Computed values

DFT (r2SCAN) run on BiSeCl in Pnma, No. 62 finished: high-frequency dielectric constant = 6.64